Formula & Case & Functional & Remark & Result \\
\hline
the reaction CH4* → CH3* + H* on Ru/Si-terminated CsCl-type RuSi(110) precovered with 8.2 CH3 per nm² & 0.97 nm² cell & optB88-vdW//rev-vdW-DF2 & the same calculation in rev-vdW-DF2 missed its lab check on clean surfaces' barriers; the surface itself rearranges; the barrier may be too high, as the path starts above the reactants' lowest state; the layer rearranges into a higher form than its reference, and a lower one may exist & E$_a$ from the adsorbed reactant 2.03 eV \\
reaction Rh(C2H4)2(Cp)* → Rh(C2H4)2* + (Cp)* on Rh(211) precovered with 7.9 NH per nm² & surface cell area 1.78 nm² & RPBE//rev-vdW-DF2 & the reactant is unbound in this method, so this means little & E$_a$ from the adsorbed reactant 2.94 eV \\
reaction MoH(Cp)* → Mo(Cp)* + H* on Si-terminated Mo5Si3(110) & - & rev-vdW-DF2 & this method missed its lab check & E$_a$ from the adsorbed reactant 0.07 eV \\
reaction Ni(CH3NC(CH3)NCH2)(Me-amd)* → Ni(Me-amd)* + CH3NC(CH3)NCH2* on Ni/Si-terminated NiSi(010) (axes b < a < c) & Me-amd: N,N'-dimethylacetamidinate & RPBE//rev-vdW-DF2 & the surface itself rearranges; the path may rise further; may include a sideways shift of the top layer, which this method favours; only an estimate, as no saddle converged & E$_a$ from the adsorbed reactant 0.04 eV \\
the reaction CH4* → CH3* + H* on Al-terminated Al3Ta(110) precovered with 8.6 CH3 per nm² & 1.4 nm² cell & RPBE//rev-vdW-DF2 & the layer has a lower arrangement that the search missed; the layer rearranges into a higher form than its reference, and a lower one may exist & E$_a$ from the adsorbed reactant 3.21 eV; transition-state level on the energy profile, with the gas-phase reactant as zero 3.27 eV; coverage-induced shift of the transition-state energy from its clean-surface value, both relative to the gas phase 1.39 eV \\
decomposition of SiH$_3$CH$_3$* to SiH$_2$CH$_3$* + H* over silicon-terminated C54 TiSi$_2$(111) with additional preadsorbed silicon (8.8 atoms/nm²) & surface cell area 1.36 nm² & r²SCAN+rVV10//rev-vdW-DF2 & the same calculation in rev-vdW-DF2 missed its lab check on clean surfaces' barriers & E$_a$ from the adsorbed reactant 0.83 eV; E$_{TS}$ − E(separately adsorbed products) 1.62 eV; transition-state level on the energy profile, with the gas-phase reactant as zero 0.55 eV \\
CNH$_2$* → CNH* + H* on the Al-terminated NiAl(100) surface & - & rev-vdW-DF2 & this method missed its lab check & E$_a$ from the adsorbed reactant 0.94 eV \\
the reaction CHCHCCC* → CHCHC* + C2* on Al/Cu-terminated η2-CuAl(001) (axes b < c < a) & - & optB88-vdW//rev-vdW-DF2 & the same calculation in rev-vdW-DF2 missed its lab check; the surface itself rearranges & E$_a$ from the adsorbed reactant 1.48 eV \\
the reaction Ir(hfac)(CO)2* → Ir(hfac)(CO)* + CO* on Ir(111) precovered with 23.0 B per nm² & 1.61 nm² cell, hfac: hexafluoroacetylacetonate & optB88-vdW//rev-vdW-DF2 & the same calculation in rev-vdW-DF2 missed its lab check on clean surfaces' barriers; the surface itself rearranges; the layer rearranges into a higher form than its reference, and a lower one may exist; the layer has a lower arrangement that the search missed; the search may have missed a lower arrangement of the layer & E$_a$ from the adsorbed reactant 0.79 eV \\
AlI$_3$(ad) → AlI$_2$(ad) + I(ad) on Al/Rh-terminated RhAl(110) precovered with 5.9 × 10¹⁴ Cl atoms/cm² & surface cell area 1.01 nm² & optB88-vdW//rev-vdW-DF2 & the same calculation in rev-vdW-DF2 missed its lab check on clean surfaces' barriers; an adsorbate has partly split; a ligand has nearly left the adsorbed molecule; the saddle has no imaginary mode on a rigid slab & E$_a$ from the adsorbed reactant 0.34 eV \\
the reaction Si(CH3)(CHCH2)* → SiCH3* + CH2CH* on Al/Cu-terminated θ-CuAl2(101) & - & optB88-vdW//rev-vdW-DF2 & the same calculation in rev-vdW-DF2 missed its lab check; the surface itself rearranges & E$_a$ from the adsorbed reactant 0.68 eV \\
N(CH$_3$)$_3$ loss from AlH$_2$(N(CH$_3$)$_3$)* to give AlH$_2$* + N(CH$_3$)$_3$* on Ni$_2$Al$_3$(10$\bar{1}$1) (Al-terminated) & - & RPBE//rev-vdW-DF2 & only an estimate, as no saddle converged & E$_a$ from the adsorbed reactant 0.57 eV \\
reaction W(CH$_3$)$_6$* → W(CH$_3$)$_5$* + CH$_3$* on Si-terminated tetragonal WSi$_2$(112) precovered with 4.8 I per nm² & surface cell area 1.24 nm² & rev-vdW-DF2 & this method missed its lab check on clean surfaces' barriers; the barrier may be too high, as the path starts above the reactants' lowest state; the surface itself rearranges; the layer rearranges into a higher form than its reference, and a lower one may exist; the path may rise further; only an estimate, as no saddle converged & E$_a$ from the adsorbed reactant 0.80 eV; transition-state level on the energy profile, with the gas-phase reactant as zero 0.44 eV \\
elementary step Al(CH$_3$)$_3$* → Al(CH$_3$)$_2$* + CH$_3$* over the Al termination of Al$_3$Ti(110) covered by an additional 17.1 Al atoms per nm² & surface cell area 1.4 nm² & RPBE//rev-vdW-DF2 & the surface itself rearranges; the reactant is unbound in this method, so this means little & E$_a$ from the adsorbed reactant 0.15 eV \\
CH$_3$CH(CH$_3$)OH(ads) → CH$_3$CH(CH$_3$)O(ads) + H(ads) on Ru(0001) at a PF$_3$ precoverage of 2.9 nm⁻² & surface cell area 1.02 nm² & rev-vdW-DF2 & this method missed its lab check on clean surfaces' barriers & E$_a$ from the adsorbed reactant 0.79 eV; coverage-induced shift of the transition-state energy from its clean-surface value, both relative to the gas phase -0.09 eV \\
the reaction CH3CH2I* → C2H5* + I* on Mo(110) precovered with 5.3 I per nm² & 1.12 nm² cell & RPBE//rev-vdW-DF2 & the reactant is unbound in this method, so this means little & E$_a$ from the adsorbed reactant 0.99 eV \\